Simulation summary

Carbon replacing zirconium in ZrO$_2$ (zirconium(IV) oxide) in P4$_2$/nmc, tetragonal was studied in HSE06, where its highest thermodynamically stable charge state equals 4 e and its lowest value of q among the stable charge states equals -4 e. A loss peak (mostly the antisymmetric Ge-H stretch of GeH2 bonded to two Ge) in the infrared difference spectrum (after less before, reacting groups only, field normal to the surface, 20 cm-1 line width) of the step H* + H* → H2(g) (with both atoms from the first of two neighbouring top atoms that aren't dimerised (GeH-H and GeH-H); each site atom also has an outer H) on H/Ge(001)-(2×1) (cell area 2.6 nm²) was studied in r2SCAN+rVV10 (remark: the product may have lower forms), where its ν̃_harm equals 2111 cm⁻¹. Within HSE06 ΔSCF on r2SCAN+rVV10 geometries, a surface Zn atom (bonded to 3 O, and to N of the adsorbate; level with the adsorbate-free surface's top heavy atom; Zn-O 1.91 to 2.01 Å, Zn-adsorbate N 2.04 Å) beside the adsorbed product of the step Hf(NMe2)4 → Hf(NMe2)3* + NMe2* on bare (10$\bar{1}$0) facet of hexagonal wurtzite ZnO (adsorbate coverage of 0.75 per nm²) (remark: its lab check passed, but had no case like this; its calibration, in a metal, may not carry over; the product may have lower forms) is found to have a Zn 2p3/2 core ionization energy (relative to the vacuum level of the surface with no adsorbate, calibrated using one experimental peak) of 1026.13 eV. The recoil ejection of CH3 from the surface of α-cristobalite SiO2(101) with 4.9 Si-CH3 per nm² (CH$_3$ launched as a whole along the outward normal, its C having 1 bond to surface Si and lying 0.70 Å below the outermost atom, 1.63 nm² surface cell, T = 0 K) was studied in r2SCAN molecular dynamics (remark: not checked against measurements; the threshold for a recoil of one of its atoms alone could be quite different), where its E$_{th}$ for recoil ejection equals 4.69 eV and its threshold recoil energy / frozen-atom removal energy equals 1.04. Within LAK on r2SCAN geometries, an O atom (bonded to 1 In, 2 Ga and 1 Zn; 3.40 Å from the defect) at an O vacancy holding one H (charge +1; as H on metal; the missing O was bonded to 2 In, 1 Ga and 1 Zn; nearest metals Zn at 1.9 Å, In at 2.2 Å, Ga at 2.4 Å, In at 2.6 Å and Zn at 3.1 Å) in amorphous mixed oxide of indium, gallium and zinc in the atomic proportions 2:1:2 (remark: such values missed their lab check; a learned potential made the glass) is found to have a NQCC C_Q for ¹⁷O of -3.20 MHz. Within r2SCAN+rVV10//rev-vdW-DF2, AlCl3 on Mo(110) (remark: the same calculation in rev-vdW-DF2 missed its lab check on binding energies; some starts fell apart, so it may be short-lived) is found to have a harmonic-oscillator adsorption free energy at 10 Pa, 200 °C of -1.50 eV, a harmonic-oscillator adsorption free energy at 10 Pa, 300 °C of -1.26 eV and a harmonic-oscillator adsorption free energy at 10 Pa, 400 °C of -1.02 eV. An O atom (bonded to 1 In and 3 Zn; 2.54 Å from the defect) at an O vacancy (charge +2; the missing O was bonded to 1 In and 3 Zn; nearest metals Zn at 2.1 Å, In at 2.2 Å, Zn at 2.7 Å, Zn at 2.8 Å and Ga at 3.3 Å) in amorphous InGaZnO4 of low density (5.53 g/cm³) was studied in r2SCAN (remark: such values missed their lab check; a learned potential made the glass), where its NQCC C_Q for ¹⁷O equals -3.42 MHz and its quadrupolar asymmetry parameter η$_Q$ equals 0.70. the reaction Ti(CH3CH(CH2)CH3)(N(CH3)2)2Cl* + H* → Ti(N(CH3)2)2Cl* + CH3CH(CH3)CH3* on Al-terminated γ-TiAl(110) was studied in r2SCAN+rVV10//rev-vdW-DF2 (remark: the same calculation in rev-vdW-DF2 missed its lab check; the slab's lower magnetic state isn't used), where its energy barrier measured from the isolated adsorbed reactants equals 0.97 eV. Within transition-state theory on ωB97M(2)//PBE0-D3(BJ) with Lindemann falloff, the gas-phase reaction CH3CH(CH3)OH → CH3CHCH2 + H2O (remark: the same calculation in ωB97M-V missed its lab check on main-group rates) is found to have a log10 of the first-order rate constant in s⁻¹ at 300 °C under 100 Pa of N$_2$ of -11.3. the gas-phase dissociation Cu(acac)(PF3)⁻ → Cu(PF3) + acac⁻ (acac: acetylacetonato) was studied in ωB97M-V//ωB97X-D3(BJ) (remark: not checked against measurements), where its energy change on dissociation at 0 K equals 2.03 eV. a single gas-phase pair of neutral As and Rb atoms (lowest electronic state found, relative to the separated-atom limit) was studied in scalar-relativistic ωB97M-V (remark: not checked against measurements), where its interatomic potential at 1.3 Å equals 47.46 eV, its interatomic potential at 1.4 Å equals 32.03 eV, its interatomic potential at 1.5 Å equals 21.65 eV, its interatomic potential at 1.6 Å equals 14.67 eV, its interatomic potential at 1.8 Å equals 6.782 eV and its interatomic potential at 2 Å equals 3.110 eV. Within RPBE//rev-vdW-DF2, the surface dissociation step CH$_3$CHO* + * → CH$_3$CO* + H* on Al/Co-terminated CoAl(110) is found to have an E$_{TS}$ − E$_{IS}$, with the adsorbed reactant as initial state of 0.03 eV and an apparent activation energy relative to the gas-phase reactant of -0.46 eV. Within PBEsol, polar orthorhombic (Pca21) ZrO$_2$ with Zn on 6.25% of the cation sites and compensating vacancies on 3.12% of the O sites (σ = 0, single SQS configuration, Zr$_{30}$Zn$_2$O$_{62}$) (remark: not checked against measurements) is found to have a mean electronic dielectric constant of 5.41. Within B3LYP-D4/C-PCM, the third intermediate in the aqueous cleavage of the Si-O bond of SiF3-OAs(OH)2 (a cluster model of arsenic-doped oxide) by HF2⁻ (3 further explicit waters, etchant at 1 mol/L, associative path; at this point: adduct) is found to have a Si–O_LG distance (LG: leaving group) of 1.642 Å. Within r2SCAN, Ru substituting for Al at the Σ5 (310)[001] symmetric tilt grain boundary in CsCl-type RhAl (most stable site, one solute atom per 0.84 nm²) (remark: a lower, rearranged form isn't counted) is found to have a closest Ru-Rh separation at the solute atom of 2.71 Å, a closest Ru-Al separation at the solute atom of 2.73 Å, a Hirshfeld magnetic moment of the Ru solute of 1.59 μB and a Voronoi atomic volume of segregated Ru of 15.9 Å³. Within CCSD(T)//ωB97X-D3(BJ), the gas-phase ion-pair formation e⁻ + CFClI → CFI⁺ + Cl⁻ + e⁻ (remark: not checked against measurements) is found to have a thermochemical threshold E$_{th}$(0 K) of 8.41 eV.